{"compound": "an adlayer of atomic F on Al-terminated Al3Ta(110)", "system": "1.4 nm² cell", "method": "rev-vdW-DF2", "work function at a coverage of 0.7 per nm² [eV]": 4.14, "mean net charge per adsorbate from Bader analysis, coverage 0.7 per nm² [e]": -0.98, "work function at a coverage of 4.3 per nm² [eV]": 4.70, "mean net charge per adsorbate from Bader analysis, coverage 4.3 per nm² [e]": -0.97, "work function at a coverage of 6.5 per nm² [eV]": 4.97, "mean net charge per adsorbate from Bader analysis, coverage 6.5 per nm² [e]": -0.97}
{"compound": "NbAs (niobium arsenide)", "space_group": "I4₁md", "system": "isolated 1.21 nm thick (100) slab, 7 atomic layers", "method": "RPBE on rescaled r2SCAN geometries", "remark": "this method missed its lab check on elements' work functions", "workfunction ϕ [eV]": 4.38}